We ran r2SCAN+rVV10 on HoCl2F [C2/c] and found that its mean atomic volume is 19.9 Å^3/atom. When AgHg2AlS4 [I-42m] is calculated with r2SCAN+rVV10, the total magnetic moment per atom is 0.00 μ_B/atom. We ran r²SCAN on AuHf2N [P63/mmc] and found that its mean atomic volume is 15.8 Å^3/atom. We ran HSE06 on C4H4N2S2 [P21/c] and found that its calculated direct gap Eg^dir is 3.37 eV. When Sn7ZnTl8P8S32 [P1] is calculated with HSEsol, the formation energy per atom is -0.45 eV per atom. When AlGaZnO4 [Imma] is calculated with r²SCAN, the volumetric mass density is 5.44 g/cm^3, the energy relative to the most stable decomposition products is 8 meV atom⁻¹ and the E_coh is 5.20 eV per atom. When Pt2NiFe [P4/mmm] is calculated with r²SCAN, the maximum magnetic moment on an individual atom is 3.49 μB, the saturation magnetic polarisation Js is 1.11 T, the absolute value of the spin polarization at EF is 52 % and the energy by which FM order is favored over the best competing order is 36 meV per magnetic atom. When the chlorine interstitial (Cl_i) in Nb3FeNd2Ca2O14 [P2/c] is calculated with r2SCAN+U (remark: with the framework broken), the binding energy Eb of one inserted Cl atom is -3.29 eV. We ran r2SCAN+rVV10 on the ZnCa5O6(20-1) surface [C2/m] and found that its surface energy γ is 0.91 J/m2. When the Hf2YN3(10-1) surface [C2/m] is calculated with r²SCAN, the work function φ is 1.72 eV. We ran r²SCAN on IrSc6O12 [R-3] and found that its G is 77 GPa and its Young's modulus E is 201 GPa. We ran revTPSS on Fe2Ga3 [P-3m1] and found that its mean atomic volume is 14.1 Å^3/atom. When the (010) surface of CaNiIn4 [Cmcm] is calculated with r²SCAN (remark: on (010), N next to Ca, H to Ca and In), the r2SCAN activation energy for NH3 dissociation from the gas phase is 0.60 eV, the r2SCAN E_act for NH3_ads dissociation is 1.47 eV and the DFT-r2SCAN transition-state energy for bond cleavage in NH3 is 0.595 eV. We ran r²SCAN on LaCu5Ga7 [Imm2] and found that its volumetric mass density is 7.90 g/cm^3, its energy relative to the most stable decomposition products is 46 meV atom⁻¹, its E_coh is 3.59 eV per atom and its DOS(EF) is 0.25 per eV per atom. We ran r2SCAN+U on tetragonal spinel TiMn2O4 and found that its volumetric mass density is 4.51 g/cm^3 and its energy relative to the most stable decomposition products is 0 meV atom⁻¹. In experiments on TiMn2O4 (P4322), the density is 4.49 g/cm³ (α). We ran r²SCAN on SnNi8 [I4/mmm] and found that its bulk modulus B is 197 GPa. When the GaInN2(130) surface [Pmc21] is calculated with r²SCAN, the surface energy γ is 1.65 J/m2. When the (111) surface of Na2SnTeO6 [P21/c] is calculated with r²SCAN, the surface energy γ is 1.43 J/m2. When CrOF [Pmmn] is calculated with r2SCAN+rVV10, the formation energy per atom is -2.73 eV per atom. When Al3Pd [P21/m] is calculated with r²SCAN, the G is 40 GPa and the Young's modulus E is 108 GPa. We ran r2SCAN+U on VIn2O5 [Pna21] and found that its formation energy per atom is -2.14 eV per atom. We ran r²SCAN on Cr4GeS8 [F-43m] and found that its G is 40 GPa and its Young's modulus E is 99 GPa. We ran HSE06 on TiRh7Mn6La2O24 [P1] and found that its formation energy per atom is -1.80 eV per atom. We ran PBEsol on the PbTe2(101) surface [I4/mcm] and found that its surface energy γ is 0.29 J/m2.